First-principles data

rhombohedral GeI2 [R-3m], two-dimensional crystal, 1L
functional: LDA
EA: 4.04 eV

orthorhombic Bi2Se2Te (100) surface [Immm], slab thickness = 10.6 Å
functional: PBEsol
EA: 4.62 eV